Al₂O₃ on In₀.₅Ga₀.₅As(001) (cation-term.), O vacancy (charge 0; at the interface; nearest its centre are O at 1.4 Å, Al at 1.8 Å and Ga at 1.9 Å) in a stack
functional: PBEsol on HSE06 geometries
remark: atoms' shifts narrowly missed their lab check; one small model of the interface; the alloy is an ordered stand-in; includes a wider rearrangement of the stack; its carriers may lie in a trap of the stack's own; atoms move off their sites
defect-induced initial-state As 3d core-level shift for one atom 3.2 Å from the defect center: 0.00 eV
defect-induced initial-state O 1s core-level shift for one atom 3.3 Å from the defect center: 1.21 eV
defect-induced initial-state As 3d core-level shift for one atom 3.4 Å from the defect center: -0.48 eV
defect-induced initial-state O 1s core-level shift for one atom 3.4 Å from the defect center: -0.22 eV
defect-induced initial-state Al 2p core-level shift for one atom 3.5 Å from the defect center: 0.85 eV
defect-induced initial-state O 1s core-level shift for one atom 3.6 Å from the defect center: -0.01 eV